Simulation summary

Within r²SCAN+rVV10, a bilayer of H-MoSTe (S-Mo-Te from the bottom) on H-MoSTe (Te-Mo-S from the bottom) with its upper layer shifted 5/12 of the cell's long diagonal from AbA AcA stacking (sites lettered from the bottom, anions in capitals, AbA BaB is at 1/3) (remark: not checked against measurements) is found to have an energy difference ΔE with respect to the AbA BaB stacking order of 7.49 meV per unit cell and a spacing of the atomic planes bounding the van der Waals gap of 3.111 Å.
a bilayer of H-MoSeTe (Te-Mo-Se from the bottom) on H-MoSeTe (Se-Mo-Te from the bottom) with its upper layer shifted 1/6 of the cell's long diagonal from AbA AcA stacking (sites lettered from the bottom, anions in capitals, AbA BaB is at 1/3) was studied in r²SCAN+rVV10 (remark: not checked against measurements), where its energy difference ΔE with respect to the AbA BaB stacking order equals 54.10 meV per unit cell and its spacing of the atomic planes bounding the van der Waals gap equals 3.990 Å.
Within rev-vdW-DF2, a bilayer of H-WSTe (S-W-Te from the bottom) on H-WSTe (Te-W-S from the bottom) in AbA CbC stacking (sites lettered from the bottom, anions in capitals) (remark: not checked against measurements; sensitive to the choice of valence shells) is found to have an energy difference ΔE with respect to the AbA BaB stacking order of -3.25 meV per unit cell and a spacing of the atomic planes bounding the van der Waals gap of 2.928 Å.
Within r²SCAN+rVV10, a bilayer of H-WSeTe (Se-W-Te from the bottom) with its upper layer shifted 5/6 of the cell's long diagonal from AbA AcA stacking (sites lettered from the bottom, anions in capitals, AbA BaB is at 1/3) (remark: not checked against measurements) is found to have an energy difference ΔE with respect to the AbA BaB stacking order of 58.65 meV per unit cell, a spacing of the atomic planes bounding the van der Waals gap of 3.800 Å and an electrostatic potential jump from the vacuum below to the vacuum above of 1397.5 mV.